Calculated properties

compound	space group	case	theory	result
Hf2ZrN4	Cmcm	-	DFT-HSE06	magnetic moment 0.00 μ_B/atom
K2CuV2O7	P-421m	(0 0 1) surface	r2SCAN+rVV10	surface energy per unit area 0.42 J/m²